Crystal & Symmetry & Method & Result \\
\hline
BiRb₃O₃ & P2₁3, No. 198 & r2SCAN & largest Pockels coefficient 0.09 pm/V; largest n3r 0.49 pm/V; largest n3r over the permittivity along the field 0.07 pm/V; refractive index 1.751 \\
Sc2(SeO3)3·3H2O & R3c & r2SCAN & largest Pockels coefficient 4.75 pm/V; largest n3r 25.8 pm/V; largest n3r over the permittivity along the field 3.28 pm/V \\